Computed values

When NaInTe2 (space group P-3m1, no. 164) is calculated with BEEF-vdW, the hole effective mass (harmonic mean over directions) is 0.429 mₑ, the G_H is 12.08 GPa, the Hill-averaged Young's modulus is 31.74 GPa, the stiffness matrix element C11 is 53.19 GPa and the stiffness matrix element C12 is 24.41 GPa.

When ordered NaGaS0.5Se1.5 (space group C2, no. 5) is calculated with r2SCAN+D3(BJ), the hole effective mass (harmonic mean over directions) is 0.586 mₑ.

We ran DFT (LDA) on Cd2GeSe4 (space group I-42m, no. 121) and found that its hole effective mass (harmonic mean over directions) is 0.261 mₑ.

When copper(I) dicyanamide (space group Cmcm, no. 63) is calculated with r2SCAN+D3(BJ) (remark: doubtful), the hole effective mass (harmonic mean over directions) is 0.994 mₑ.

When CsSbS2 (space group R-3m) is calculated with TASK, the hole effective mass (harmonic mean over directions) is 0.906 mₑ.

We ran DFT-r2SCAN on ordered AgGa0.5Al0.5O2 (space group Pmma, no. 51) (remark: doubtful) and found that its hole effective mass (harmonic mean over directions) is 1.501 mₑ.

When Ra2LaBiO6 (space group C2/m) is calculated with DFT-PBEsol (remark: doubtful), the hole effective mass (harmonic mean over directions) is 3.438 mₑ.

We ran SOGGA on NaAgPbCdCl6 (space group R3, no. 146) (remark: doubtful) and found that its hole effective mass (harmonic mean over directions) is 4.702 mₑ.